Calculated properties

## TiAl [P4/mmm], free-standing 0.61 nm thick (001) film, indices of the four-atom cell, 3 atomic layers, both faces Al-terminated
DFT-r2SCAN results
optimized spacing between layers 1 and 2, counted from the top surface: 1.891 angstrom
optimized spacing between layers 2 and 3, counted from the top surface: 1.891 angstrom

## NH2/NH-terminated amorphous Si3N4 (4.3 NH2/nm², 4.3 NH/nm²), reaction [C5H7O2]* + MoCl5 → Cl* + [C5H7O2]MoCl4 at a full inhibitor layer of acetylacetone (enol) (bound by Hacac + NH2* → C5H7O2* + NH3; 3.4 per nm²), 1.16 nm² cell, gas at 10 Pa
transition-state theory on rev-vdW-DF2//r2SCAN+rVV10 results
remark: not checked against measurements; a higher saddle may lie on the way; from a constrained structure, not a true saddle; its edge-sharing tetrahedra may be unusually reactive; one patch of a glass that a learned potential made; the slab has a lower form; with estimated vibrations
base-10 logarithm of the per-site net rate in s⁻¹ at 250 °C, assuming no competing reactions: -27.9
base-10 logarithm of the per-site net rate in s⁻¹ at 400 °C, assuming no competing reactions: -22.2
base-10 logarithm of the per-site net rate in s⁻¹ at 550 °C, assuming no competing reactions: -18.5

## a-InGaZnO4 obtained at a quenching rate of 270 K ps⁻¹, Ga atom (bonded to 5 O; 3.88 Å from the defect) at an O vacancy holding two H (charge 0; as two H on metals; the missing O was bonded to 3 Zn; nearest metals Zn at 1.6 Å, Zn at 2.1 Å, Zn at 2.3 Å, Zn at 3.1 Å and In at 3.7 Å)
LAK on r2SCAN geometries results
remark: such values missed their lab check; a learned potential made the glass
⁷¹Ga quadrupole coupling constant (C_Q): 9.5 MHz

## otherwise Cl-passivated Si(001)-2×1 surface, reaction GeH3CH3(g) → GeH2CH3* + H* (dissociative adsorption) at the two atoms of one dimer (bare Si and bare Si), 2.36 nm² cell
transition-state theory on HSE06-D3(BJ)//r2SCAN+rVV10 with a ωB97M-V cluster correction results
remark: r2SCAN+rVV10 missed its lab check on barriers
lg(k/s⁻¹), adsorbed state → TS, at 1000 °C: 11.3